## orthorhombic CaCoAuSiGe (Imm2), (3,3) superlattice
PBEsol results
average nearest-neighbor distance around Ge (CN = 5): 2.478 angstrom